With GGA-PBEsol, we obtain for PtNiTa2Si2 (P-4m2, tetragonal) (remark: doubtful: the cell and its end members may not have kept one structure) an E_mix (ref. TaPtSi and TaNiSi, both F-43m) of -9.766 meV/atom.
With SCAN, we obtain for PtNi3Ta4Si4 (P-43m, cubic) (remark: doubtful: it includes the strain energy of another functional's geometry) an E_mix (ref. TaPtSi and TaNiSi, both F-43m) of -6.365 meV/atom.